Calculated properties

a-InGaZnO (In:Ga:Zn = 2:1:3), O atom (bonded to 1 In and 3 Zn; 2.51 Å from the defect) at an O vacancy holding one H (charge -1; as H on metal; the missing O was bonded to 1 In and 2 Zn; nearest metals Zn at 1.2 Å, In at 1.8 Å, Zn at 2.0 Å, Zn at 3.2 Å and Zn at 3.3 Å) by LAK on r2SCAN geometries (remark: such values missed their lab check; a learned potential made the glass; it may ionize in a larger cell; metals trap two of the electrons, and in HSE06 such forms are almost never as stable as charge +1) => NQCC C_Q for ¹⁷O 3.09 MHz
the reaction C2H4* → 2 CH2* on Al/Cu-terminated θ-CuAl2(101) by optB88-vdW//rev-vdW-DF2 (remark: the same calculation in rev-vdW-DF2 missed its lab check; the saddle has no imaginary mode on a rigid slab) => activation energy from the adsorbed reactant 0.93 eV, saddle-point energy with respect to the gaseous reactant 0.38 eV
InP (indium monophosphide), P antisite on the In site, spin state with total moment 1 μB for defect charge +1 and 0 μB for defect charge 0, metastable form of the defect at charge 0 by DD-r2SCAN + one-dimensional multiphonon theory with HSE06 coupling (remark: such values missed their lab check badly, and real capture can be far faster) => direct NMP electron capture cross section, 300 K, charge state +1 3e-13 cm²
isolated Au adatom at the A step of stepped Hf(0001) (square microfacet) by transition-state theory on PBEsol (remark: the same calculation in r2SCAN+rVV10 missed its lab check on barriers) => single-path rate of terrace migration by hopping at 25 °C 7.5e+07 s⁻¹, single-path rate of terrace migration by hopping at 100 °C 5.4e+08 s⁻¹, single-path rate of terrace migration by hopping at 250 °C 5.2e+09 s⁻¹, single-path rate of terrace migration by hopping at 400 °C 1.8e+10 s⁻¹
pre-reaction complex of the gas-phase ligand exchange TaH(CH3)3Cl + BH3 → TaH2(CH3)3 + BH2Cl, spin-zero state by ωB97X-D3(BJ) => S − S(separated reactants) at 298 K and 1 bar -167.8 J/(mol K), Ta–B distance for the extra bond between the two reactants 2.26 Å, Mayer bond order of the extra tantalum–boron bond connecting the two reactant fragments 0.69, Ta–H distance for the extra bond between the two reactants 2.09 Å, Mayer bond order of the extra tantalum–hydrogen bond connecting the two reactant fragments 0.28, H–B distance for the extra bond between the two reactants 1.25 Å
monoclinic hafnium dioxide [P21/c, #14], substitutional N impurity at the O site, threefold O site, charge +4, 1 unpaired electron(s), off-centre N in an interstitial-next-to-vacancy configuration by GGA-PBEsol => d(N–O) for the 4th closest O atom among the neighbours of N and of its initial site 2.79 Å, N–O stretching force constant for the 4th nearest O among the neighbors of N and of its initial site 1.0 eV/Å², d(N–O) for the 5th closest O atom among the neighbours of N and of its initial site 2.83 Å, N–O stretching force constant for the 5th nearest O among the neighbors of N and of its initial site 0.2 eV/Å²
initially clean Pd(111) after adsorption of 1.3 O atoms per nm², removal of one surface atom as PdO(g), 0.79 nm² slab cell by r2SCAN+rVV10 (remark: not checked against measurements; an upper bound; its electronic state is in doubt; r2SCAN+rVV10's magnetism here may be an artefact) => E_rem, lowest value among the sites found, any ligands sourced from the surface 6.47 eV
uncovered (111) face of copper, C atom (in C3H9Si; bonded to 3 H and Si; one of 3 alike) of the adsorbed product of the step SiHMe3 → SiMe3* + H*, adsorbate coverage of 1.14 per nm² by RPBE ΔSCF on r2SCAN+rVV10 geometries (remark: not checked against measurements; the product may have lower forms) => core-level C 1s binding-energy shift (relative to C bonded to 3 H and Si in gaseous SiHMe3, after adding the adsorbate-free surface's work function) -1.67 eV
amorphous InGaZnO4 with a low mass density of 5.24 g cm⁻³, In atom (neighbours O at 2.05, 2.14 and 2.16 Å; H at 1.91 Å; nearest metal Zn at 2.81 Å; 1.48 Å from the defect) at an O vacancy holding one H (charge 0; as H on metal; the missing O was bonded to 1 In, 1 Ga and 1 Zn; nearest metals In at 1.5 Å, Ga at 1.8 Å, Zn at 2.2 Å, Zn at 3.4 Å and Zn at 3.5 Å) by HSE06 on r2SCAN geometries (remark: not checked against measurements; a learned potential made the glass; this method's Ga and In couplings were 30 to 70% too small in two measured radicals; the isotropic part lacks core polarization; this form is never the stable one in HSE06) => ¹¹⁵In Fermi contact hyperfine coupling 813 MHz, ¹¹⁵In A-tensor principal value (smallest by absolute value) 749 MHz, ¹¹⁵In A-tensor principal value (middle by absolute value) 763 MHz, principal hyperfine parameter A_ii of ¹¹⁵In (largest in magnitude) 928 MHz
GaAs (gallium monoarsenide), interstitial Rh, most favourable atomic arrangement for each defect charge by HSE => Ω_rel at q = 0 9.4 Å³, lower bound over defect orientations of the formation energy change per unit tensile biaxial strain in the (001) plane, defect charge 0 -78 meV/%, upper bound over defect orientations of the formation energy change per unit tensile biaxial strain in the (001) plane, defect charge 0 10 meV/%, strain derivative of the defect formation energy for uniaxial stress along [110] (tensile strain positive), charge state 0, minimum over defect orientations -38 meV/%, dE_f/dε for uniaxial stress ∥ [110] (ε > 0 in tension, q = 0, max. over orientations) 15 meV/%
amorphous In-Zn oxide (In:Zn = 2:1), O atom (bonded to 3 In and 1 Zn; to 4 In without the defect; 3.25 Å from the defect) at an O vacancy (charge 0; the missing O was bonded to 3 In; nearest metals In at 1.9 Å, In at 2.0 Å, In at 2.5 Å, Zn at 3.0 Å and Zn at 3.1 Å) by r²SCAN (remark: not checked against measurements; a learned potential made the glass; with the core hole its sign may differ) => initial-state O 1s core-level shift (CLS) from the mean O binding energy in the defect-free film -0.29 eV, ΔE_B(O 1s, initial state) with respect to the same site in the defect-free cell -0.21 eV
ZrN [Fm-3m], in shear on (110) along [001], other stresses relaxed by r²SCAN (remark: past the first instability in r2SCAN) => strain normal to the shear plane at 35% shear strain -1.5 %, strain normal to the shear plane at 38.5% shear strain -2.0 %, strain normal to the shear plane at 42% shear strain -2.7 %, strain normal to the shear plane at 43.8% shear strain -3.1 %
thermally activated ALD of CoSi2 on Co/Si-terminated CoSi2(110) with Co[MeC(NMe)2]2 in the first half-cycle and SiH4 in the second, doses: 10 Pa for 2 s then 100 Pa for 10 s, with 5 s purges, Me-amd: N,N'-dimethylacetamidinate by a mean-field microkinetic model on r2SCAN+rVV10//rev-vdW-DF2 (worse than guessing on published processes) (remark: this model missed its lab check; the model has no sink for the precursor's carbon, so any that stays limits growth; the precursor may be bound too weakly, as this method favours another spin; no growth of CoSi2, with solid SiC favoured; that may be false, as this functional puts deposition too far uphill; not yet steady) => net Co loading per cycle at T = 400 °C 0.0063 atoms/nm², net Si loading per cycle at T = 400 °C 0.013 atoms/nm²
gas-phase ligand exchange Ir(acac)(cod) + TiCl4 → Ir(cod)Cl + Ti(acac)Cl3, acac: acetylacetonate, cod: 1,5-cyclooctadiene by ωB97X-D3(BJ) => Ir–O interatomic distance for the bond that reacts in the first reactant 2.06 Å, MBO(Ir–O) for the reacting bond in the first reactant 0.87, Hirshfeld partial charge on the Ir atom of the first reactant 0.20 e, length of the reacting Ti–Cl bond in the second reactant 2.16 Å, Mayer bond order (MBO) of the reactive Ti–Cl bond in the second reactant 1.20, Hirshfeld charge of the titanium atom in the second reactant 0.42 e
amorphous In-Ga-Zn oxide (In:Ga:Zn = 1:3:6), O atom (bonded to 1 Ga and 2 Zn; 2.46 Å from the defect) at interstitial H (charge -1; as H on metal; nearest metals Zn at 1.6 Å, Zn at 1.8 Å, Ga at 2.5 Å, Zn at 3.1 Å and In at 3.2 Å) by r²SCAN (remark: not checked against measurements; a learned potential made the glass; usually not the lowest form at this charge; without the cell's charged background, about 0.2 eV higher per unit of positive charge; with the core hole its sign may differ) => initial-state O 1s core-level shift (CLS) from the mean O binding energy in the defect-free film 0.15 eV, ΔE_B(O 1s, initial state) with respect to the same site in the defect-free cell 0.17 eV
bare AlN(10-10), etch step *NH2 + *NH → *N + NH3(g) (NH3 forming from NH2 and a neighbouring NH; once the site has reacted with 3 HBr), 0.93 nm² cell by rev-vdW-DF2//r2SCAN+rVV10 (remark: not checked against measurements; the initial surface may have a lower form) => reaction energy E_rxn with the separated products as the final state 4.07 eV, energy of reaction to the adsorbed products, before desorption 2.67 eV
Si (elemental silicon), S at a substitutional site complexed with Te at a substitutional site, net magnetization 1 μB (q = +1), 0 μB (q = 0) by r2SCAN + one-dimensional multiphonon theory with HSE06 coupling (remark: depends on the cell's size; other routes probably dominate; such values missed their lab check badly, and real capture can be far faster) => direct NMP electron capture cross section, 300 K, charge state +1 1.4e-14 cm²
HfZrO4 [P21], interstitial Cr, an ordered alloy, with the pure elements as reservoirs by r2SCAN with HSE06 band edges (remark: a lower state may be missing; not checked against measurements) => E_form (E_F at midgap) 1.61 eV, thermodynamically stable charge state at E_F = E_VBM + E_g/2 3 e
amorphous-phase Ga2O3, Ga atom (bonded to 5 O; 3.09 Å from the defect) at interstitial H (charge -1; as a hydroxyl; nearest metals Ga at 2.5 Å, Ga at 2.5 Å, Ga at 2.8 Å, Ga at 2.9 Å and Ga at 3.1 Å) by r²SCAN (remark: such values missed their lab check; a learned potential made the glass; metals trap two of the electrons) => C_Q(⁷¹Ga) 4.2 MHz, electric field gradient asymmetry parameter 0.66
bulk LaCl3 [P63/m], etch reaction LaCl3(s) + 2 CF3COOH(g) → LaCl(CF3COO)2(g) + 2 HCl(g) by r2SCAN+rVV10 => energy change of the overall reaction per etched atom 3.07 eV
slab model of the orthorhombic Pca21 ZrO2 (100) surface (free-standing, 6 cation layers), polarization axis c, 1×2 in-plane supercell, no surface passivation, 2 Zr replaced by In plus 1 O vacancy per 51 Å², substitution one cation layer below the outermost by one-shot HSE06 on r2SCAN+rVV10 orbitals and geometries (remark: the same calculation in r2SCAN+rVV10 missed its lab check; the doped film is only metastable with the dopants in the middle; includes a rearrangement of a face with the dopants in the middle) => E(In at site) − E(In at mid-film), negative if favorable -0.146 eV per In
amorphous In-Ga oxide (In:Ga = 2:1), O atom (bonded to 3 In and 1 Ga at 1.97 to 2.32 Å), defect-free, quenched sample 5 by LAK on r2SCAN geometries (remark: such values missed their lab check; a learned potential made the glass) => NQCC C_Q for ¹⁷O 1.49 MHz
gaseous PH2(NEt2), name: (diethylamino)phosphine by binary-encounter-Bethe (BEB) theory on G0W0 levels//ωB97X-D3(BJ) (remark: this method missed its lab check) => maximum total ionisation cross section by electron impact 18.8 Å²
aqueous cleavage of the Si-O bond of Si(CH3)2-O in the ring Si(CH3)2O(SiH2O)3 (a cluster model of a low-k organosilicate) by acid hydrolysis with H3O⁺, with 3 extra explicit water molecules and 1 M etchant, via an associative route by ωB97M-V/C-PCM//B3LYP-D4 (remark: this method missed its lab check; in ωB97M-V/SMD it lies below a neighboring minimum, so is no barrier from that side; probably too high, as the hydronium must stay beside the bond) => ΔG(separated reactants → TS2) for Si–O bond cleavage with transfer of hydrogen at 25 °C 101.3 kJ/mol